Computed values

transition-state theory on ωB97M-V//r²SCAN+rVV10 gives the reaction H2 → H* + H* on amorphous MoO3 with 4.1 × 10¹⁴ OH/cm² (model of Mo native oxide) (supercell area 1.46 nm², p_gas = 10 Pa) (remark: r2SCAN+rVV10 missed its lab check on barriers; one patch of a glass that a learned potential made; with estimated vibrations) a log10 of the forward rate constant from the adsorbed state (s⁻¹) at 250 °C of -5.6. B2GP-PLYP-D3(BJ)//ωB97X-D3(BJ) gives the gas-phase dissociation SiF(OMe)2 → SiF(OMe) + OCH3 (remark: not checked against measurements) a BDE(0 K) of 2.85 eV. PBEsol gives the bcc Mo(110)/S (3.6 atoms/nm²)/bcc Mo(110) interface (stack given from the bottom upwards, close-packed rows aligned) (remark: the same calculation in r2SCAN missed its lab check; an idealized interface) a W_sep (weakest cleavage plane) of 4.79 J m⁻². PBE0-D3(BJ) gives the gas-phase reaction Ir(MeCp)(chd) → Ir(chd) + MeCp (chd: 1,3-cyclohexadiene) (remark: not checked against measurements) a bond dissociation enthalpy (BDE) at 298 K of 514.8 kJ/mol and a reaction entropy at 298 K and 1 bar of 219 J/(mol K). RPBE//r²SCAN+rVV10 predicts that the reaction HBr(g) → Br(surface) + 1/2 H2(g) on Cu(111) slab, initially bare, with Br surface coverage of 9.1 atoms per square nanometre (0.66 nm^2 surface supercell) (remark: r2SCAN+rVV10 missed its lab check; a rebuilt layer, which a real surface needn't reach) has a ΔEr averaged over coverage from 0 to this value of -0.32 eV. PBEsol ΔSCF on r²SCAN+rVV10 geometries gives a Cl atom (bonded to Mo, and to Ir of the surface; Cl-Mo 2.57 Å, Cl-surface Ir 2.38 Å; one of 2 alike) of intact adsorbed MoOCl4 on adsorbate-free Ir(111) (adsorbate coverage of 0.98 per nm²) (remark: not checked against measurements; partly dissociated, with a bond stretched by over 18%; at best metastable, as a reacted form is lower) a ΔBE(Cl 2p3/2) vs. Cl bonded to Mo in MoOCl4(g) (adsorbate-free surface work function Φ added) of -2.01 eV. HSE06 (partly with r²SCAN force constants) + T-matrix and Boltzmann transport predicts that Y at the Mg position (YMg) in MgO (magnesium oxide) (defects of charge +1 at 1 × 10²⁰ cm⁻³, no scattering by free electrons or holes) (remark: the same calculation in r2SCAN missed its lab check on dopants that give free carriers; the defect's scattering is probably a little low) has a relative lowering of the 300 K lattice thermal conductivity of 26 % and an additional thermal resistivity at room temperature of 6.6 m K/kW. RPBE//r²SCAN+rVV10 predicts that the etch step *GaF + *N + HF(g) + H2O(g) → *GaF-F + *N-H + H2O(g) (HF splitting its H-F bond over GaF and N, with H2O as the proton's relay) on GaN(10-10), with one F on each top Ga and one H on each top N (0.99 nm^2 surface supercell) (remark: not checked against measurements; includes a rearrangement after desorption) has a desorption energy of the product molecule of -1.38 eV. ωB97M-V//ωB97X-D3(BJ) gives the gas-phase dissociation TaCl4(OMe)⁻ → TaCl4 + OCH3⁻ (remark: not checked against measurements) a reaction energy for dissociation at 0 K of 4.75 eV. DD-r²SCAN predicts that Ta at the Hf position (TaHf) in monoclinic hafnia in P21/c (spin-polarized, total moment 1 μB at charge state 0 and 2 μB at charge state -1) (remark: the host also self-traps holes; such values missed their lab check) has a photoluminescence linewidth at 0 K for recombination of a valence-band hole with the defect in charge state -1 of 0.54 eV. r²SCAN predicts that a Zn atom (bonded to 4 O; 3.26 Å from the defect) at interstitial H (charge -1; as a hydroxyl; nearest metals Zn at 2.2 Å, Zn at 2.7 Å, In at 2.7 Å, Zn at 2.7 Å and Zn at 2.8 Å) in amorphous indium gallium zinc oxide with an atomic ratio of In:Ga:Zn = 1:1:4 (remark: not checked against measurements; a learned potential made the glass; it may ionize in a larger cell; metals trap two of the electrons, and in HSE06 such forms are almost never as stable as charge +1; without the cell's charged background, about 0.2 eV higher per unit of positive charge; with the core hole its sign may differ) has a Zn 1s XPS binding energy shift (initial-state approximation) referenced to the mean of all Zn sites in the defect-free film of -0.42 eV and a Zn 1s binding energy shift without final-state effects, relative to the same atom in the absence of the defect of -0.27 eV. r²SCAN on r²SCAN+rVV10 geometries predicts that a surface Ti atom (bonded to 3 O, and to 3 F and Mo of the adsorbate; 1.0 Å above the adsorbate-free surface's top heavy atom) beside intact adsorbed MoF6 on TiN(111) covered by 2/3 ML O + 1/3 ML OH, both on the N sites that continue the bulk lattice (adsorbate coverage of 1.08 per nm²) (remark: an idealized termination; may be in another magnetic state; a bond of the surface opens) has a net Bader charge of the titanium atom in the ground state of 2.11 e, a net Bader charge of the core-ionized titanium atom, core-hole charge included of 1.68 e, a ground-state spin moment on the titanium atom of 0.00 μ_B and a spin moment on the titanium atom in the core-hole final state of 1.99 μ_B. PBEsol on r²SCAN+rVV10 geometries predicts that rutile TiO2 ((111) film at +3% biaxial strain, space group Cc, the ideal rutile cell's axes a ≤ b) (remark: not checked against measurements) has a mean Born dynamical charge of titanium in the a direction of 5.72 e, an average Born effective charge of Ti along the b axis of 5.72 e, a mean Z*cc(Ti) of 7.46 e, a mean Born dynamical charge of oxygen in the a direction of -2.86 e, an average Born effective charge of O along the b axis of -2.86 e and a mean Z*cc(O) of -3.73 e. r²SCAN + T-matrix and Boltzmann transport predicts that Ti at the Ga position (TiGa) in ZnInGaO4 (indium gallium zinc oxide) in R3m (ordered host, 1×10²⁰ defects per cm³ in charge state +1, excluding free-carrier scattering) (remark: this method missed its lab check on dopants that give free carriers; the real, disordered material conducts heat much less well) has an average mass-only phonon-defect scattering rate at 0.5 THz of 0.00056 ns⁻¹, an average mass-only phonon-defect scattering rate at 1 THz of 0.0085 ns⁻¹, an average mass-only phonon-defect scattering rate at 1.5 THz of 0.044 ns⁻¹, an average mass-only phonon-defect scattering rate at 2 THz of 0.13 ns⁻¹, an average mass-only phonon-defect scattering rate at 3 THz of 0.25 ns⁻¹ and an average mass-only phonon-defect scattering rate at 4 THz of 1.1 ns⁻¹. optB88-vdW//rev-vdW-DF2 predicts that the surface reaction C2H5* → CH3CH* + H* on the Al-terminated γ-TiAl(110) surface (remark: not checked against measurements) has an energy of reaction with all species adsorbed separately of -0.44 eV. r²SCAN + T-matrix and Boltzmann transport predicts that Cr at the B position (CrB) in BN (boron nitride) in F-43m (charge state +1, 2 unpaired electrons, free-carrier scattering neglected, defect concentration 1 × 10²⁰ cm⁻³) (remark: this method missed its lab check on dopants that give free carriers; the defect's scattering is probably a little low; leaves out scattering by the defect's spin or reorientation) has a κ_lat(200 K) of 546 W m⁻¹ K⁻¹, a κ_lat(400 K) of 313 W m⁻¹ K⁻¹ and a κ_lat(600 K) of 262 W m⁻¹ K⁻¹.